Computed values

Crystal; Space group; Method; Result
cubic RbLi4Ag3Cl12; Im-3; HSE06 hybrid DFT; computed single-spin-channel band gap 2.28 eV
monoclinic Ti3Sn5S12; Pm; r2SCAN+rVV10; "hole effective mass perpendicular to the bc plane 0.51 mₑ; effective mass of holes in the b direction 0.77 mₑ; m_h* along c 1.6 mₑ"
orthorhombic Ca2Pt5Ag5; Pmmm; r2SCAN meta-GGA; "Ca 3d PDOS at E_F (states/eV/Ca atom) 0.11; Pt 5d PDOS at E_F (states/eV/Pt atom) 0.42; Ag 4d PDOS at E_F (states/eV/Ag atom) 0.044"
Sr3CoRuO6; C2/c; r2SCAN+U; CBM effective mass 6.50 mₑ